Simulation summary

When a (100)-oriented orthorhombic TiTaMo4 surface (Cmmm, #65) (6.7 Å thin film) is calculated with GGA-PBEsol, the DOS near E_F (about ±0.2 eV) is 1.157 states/eV per atom.
When monoclinic ZnInGa (C2/m, #12) is calculated with MVS, the DOS near E_F (about ±0.2 eV) is 0.310 states/eV per atom.
When a (110)-oriented cubic RhNiCuZn surface (F-43m, #216) (4.1 Å thin film) is calculated with vdW-DF-cx, the DOS near E_F (about ±0.2 eV) is 1.504 states/eV per atom.
When a (10-10)-oriented hexagonal SrAgIn surface (P-62m, #189) (20.2 Å thin film) is calculated with EV93, the DOS near E_F (about ±0.2 eV) is 0.585 states/eV per atom.
We ran GGA-PBEsol on the (101) surface of Ta2Al (I4/mcm) (17.8 Å film) and found that its DOS near E_F (about ±0.2 eV) is 0.691 states/eV per atom.
When BaCaAu2 (Fm-3m) is calculated with DFT-LDA, the DOS near E_F (about ±0.2 eV) is 0.601 states/eV per atom, the Fermi velocity averaged over the Fermi surface is 5.912 10⁵ m/s, the isotropic shear modulus μ (Hill approximation) is 21.33 GPa, the VRH Young's modulus is 56.91 GPa, the stiffness matrix element C11 is 83.35 GPa and the stiffness matrix element C12 is 44.13 GPa.
When a (10-10)-oriented hexagonal Y6RuSb2 surface (P-62m, #189) (7.0 Å thin film) is calculated with GGA-PBEsol, the DOS near E_F (about ±0.2 eV) is 1.268 states/eV per atom.
We ran GGA-PBEsol on a (110)-cut slab of Sc2ZrZn (about 9 Å thick, orientation given in the ordered crystal's axes, with aluminum in place of the outermost scandium) (remark: doubtful) and found that its DOS near E_F (about ±0.2 eV) is 0.702 states/eV per atom.